Simulation summary

With HSE06 on r2SCAN+rVV10 geometries, we obtain for tetragonal Hf0.5Zr0.5O2 in P42/nmc with Al at 6.25% and Sc at 6.25% of the cation sites and O vacancies at 3.12% of the O sites for charge neutrality (unstressed, disorder represented by a single Hf14Zr14Al2Sc2O62 quasirandom cell) (remark: the same calculation in r2SCAN+rVV10 missed its lab check; a more distorted form of the stress-free polar phase is lower; the tetragonal cell is distorted, and is tetragonal only on average) an energy relative to the polar Pca21 phase of -32.3 meV per formula unit.

With r²SCAN, we obtain for an O atom (bonded to 2 In and 1 Ga; 3.14 Å from the defect) at an O vacancy holding two H (charge +2; as one H on metal and a hydroxyl; the missing O was bonded to 2 In, 1 Ga and 1 Zn; nearest metals Ga at 1.8 Å, In at 2.2 Å, Zn at 2.5 Å, In at 2.5 Å and In at 3.6 Å) in non-crystalline In–Ga–Zn oxide with [In]:[Ga]:[Zn] = 2:3:1 (remark: such values missed their lab check; a learned potential made the glass) a quadrupole coupling C_Q of ¹⁷O of 5.32 MHz and a field-gradient asymmetry η of 0.34.

With GGA-PBEsol, we obtain for the band of the antisymmetric N-C stretch of CH3 bonded to N (mixed with the rock of CH3 bonded to N; skeletal bend at Si bonded to two C, N and O; one mode per cell) at the reacting site after the step O-H* + SiMe2(NMe2)2 → O-SiMe2(NMe2)* + HNMe2 on OH-covered monoclinic HfO2(-111) (2.3 terminal OH nm⁻², 2.3 bridging OH nm⁻²) (computational cell 1.3 nm² in area) (remark: not checked against measurements; the product may have lower forms) an infrared intensity (per cell, field normal to the surface) of 0.0 km/mol.

With ωB97M-V/C-PCM//B3LYP-D4, we obtain for aqueous-phase scission of the silicon–oxygen bond in Si(OH)3-OSiH3 (a molecular model for SiO2) by H2O2 (whose oxygen–oxygen bond stays intact) (extra explicit waters: 3, etchant: 1 M, mechanism: associative) (remark: this method missed its lab check) a Gibbs energy barrier at 25 °C (largest rise from the reactants or any minimum reached first) of 88.4 kJ/mol and a log10 of the Eyring rate per bond in s⁻¹ (25 °C, 1 mol/L of etchant) of -2.7.

Calculations on the gas-phase dissociative ionization e⁻ + W(CO)2(NO) → W(CO)2 + NO⁺ + 2 e⁻ with r2SCAN-D4//ωB97X-D3(BJ) (remark: not checked against measurements) yield a thermochemical threshold energy at 0 K of 13.25 eV.

With optB86b-vdW on r2SCAN geometries, we obtain for Mn incorporated on the Ni sublattice in NiSi (nickel monosilicide) in Pnma (rich conditions defined by equilibrium with the elemental solids or by vacancy formation energies falling to zero, other intermetallic or compound phases disregarded) (remark: not checked against measurements) a solution energy (Ni-rich, Mn from bulk Mn) of 0.41 eV and a solution energy (Si-rich, Mn from bulk Mn) of -0.57 eV.

Calculations on the aqueous cleavage of the Si-Si bond of Si(BH3⁻)(SiH3)(OH)-SiH3 (a cluster model of silicon with boron) by OH⁻ (3 further explicit waters, etchant at 1 mol/L, associative path) with B3LYP-D4/C-PCM (remark: this method missed its lab check; continuum solvation is poor at so high a charge) yield a Gibbs energy rise at 25 °C (between the two points that set ωB97M-V's barrier) of 89.2 kJ/mol.

With r2SCAN ΔSCF, we obtain for an O atom (neighbours Ga at 1.89 Å (which has 4 O), Zn at 1.96 Å (5 O), In at 2.14 Å (4 O), Zn at 2.16 Å (5 O); 2.71 Å from the defect) at interstitial H (charge -1; as H on metal; nearest metals Zn at 1.8 Å, In at 2.0 Å, Ga at 2.8 Å, Ga at 3.1 Å and In at 3.2 Å) in non-crystalline InGaZnO4 (remark: not checked against measurements; a learned potential made the glass; usually not the lowest form at this charge; without the cell's charged background, about 0.2 eV higher per unit of positive charge) a core-level O 1s binding-energy shift (relative to its element's mean in the defect-free film) of 0.04 eV.

With DD-PBE0, we obtain for an O2_i molecule in a-In-Ga-Zn-O at an In:Ga:Zn atomic ratio of 3:1:2 (at the edge of a void, where it stays an S = 1 O2 molecule at net charge 0, neither O attached to a metal, electron chemical potential at the CBM, O2 gas reservoir) (remark: a learned potential made the glass; not checked against measurements, and a related check on crystals missed; without dispersion; one site in one model; includes a lasting rearrangement of the glass) a formation energy (charge -1) of 0.15 eV and a formation energy (charge -2) of -0.45 eV.

Calculations on As incorporated on the Mo sublattice in 2H-molybdenum disulphide in P63/mmc with HSE (remark: this method missed its lab check on levels) yield a zero phonon line (electron capture at charge 0) of 1.14 eV, a relaxation energy (electron capture at charge 0) of 0.02 eV, an emission peak if radiative (electron capture at charge 0) of 1.12 eV and an emission width at 300 K (electron capture at charge 0) of 0.08 eV.

With scalar-relativistic LDA, we obtain for the Co + La system (two neutral atoms in free space) (lowest electronic state found, head-on collision, vs. center-of-mass energy) (remark: not checked against measurements) a distance of closest approach (at 1 eV) of 1.515 Å, a distance of closest approach (at 3 eV) of 1.480 Å, a distance of closest approach (at 10 eV) of 1.391 Å, a distance of closest approach (at 30 eV) of 1.248 Å, a distance of closest approach (at 100 eV) of 1.044 Å and a distance of closest approach (at 300 eV) of 0.847 Å.

Calculations on a missing W atom in an unsupported single layer of 2H-WSe2 under an in-plane biaxial tensile strain of 2% with rev-vdW-DF2 yield a most stable charge with Fermi level in mid gap of 0.00 e.

With transition-state theory on r2SCAN+rVV10, we obtain for the reaction Si-CH3 + H2 → Si-H + CH4 of one molecule with one Si-CH3 bond in amorphous SiCN:H dielectric whose H atomic fraction is 39% (represented by Si36N22C28H54) (for a single Si–C bond of 1.87 Å chosen as representative, the attacked Si having 1 H and 3 C nearest neighbours and the leaving C having 3 H and 1 Si, at 105°, 113° and 114° to the bond) (remark: not checked against measurements; the glass is a bond-switching model; other bonds change too; may be several orders of magnitude too high; no tunnelling or back reaction) a log10 of the rate constant in s⁻¹ (once the molecule is beside the bond, 25 °C) of -37.8 and a log10 of the rate per bond in s⁻¹ (in equilibrium with the gas at 1 bar, 25 °C) of -39.8.

Calculations on the aqueous conversion of [CeF4(H2O)4] (dodecahedral, singlet) to [CeF4(H2O)2] (octahedral, singlet) (balanced by liquid water) with r2SCAN-D4/SMD//B3LYP-D4 with no outer waters (remark: not checked against measurements) yield a standard Gibbs energy change at 25 °C of -4.9 kJ/mol.

With r2SCAN with a full core hole, we obtain for an O atom (neighbours Ga at 1.83 Å (which has 4 O), In at 2.05 Å (5 O), In at 2.19 Å (6 O); 2.9 Å from the defect) at an O vacancy (charge 0; the missing O was bonded to 3 In; nearest metals In at 1.7 Å, In at 1.9 Å, In at 2.6 Å, Ga at 3.4 Å and Ga at 3.5 Å) in amorphous In-Ga-O with In:Ga = 1:1 (broadening width 1 eV, energies corrected to reproduce the experimental peak in ZnO) (remark: not checked against measurements; a learned potential made the glass) a peak cross-section of the O K-edge absorption (1st of 3 peaks) of 1.05 Mb, a peak cross-section of the O K-edge absorption (2nd of 3 peaks) of 0.74 Mb and a peak cross-section of the O K-edge absorption (3rd of 3 peaks) of 0.44 Mb.

Calculations on a shorted SrVO3(001)/KNbO3(001)/SrVO3(001) MFM stack (tetragonal P4mm ferroelectric, VO2 electrode termination) (monodomain ferroelectric of 17 cation planes with KO terminations, cubic-perovskite-type SrVO3 epitaxially strained to it, atomically sharp interfaces) with RPBE on r2SCAN+rVV10 geometries (remark: not checked against measurements; sensitive to the k-mesh; sensitive to spin; carriers spilled into the film in r2SCAN+rVV10, so barriers and fields reflect a pinned band edge, not the interface) yield an out-of-plane electric field in the film (negative if it opposes the polarization) of -0.6 MV/cm.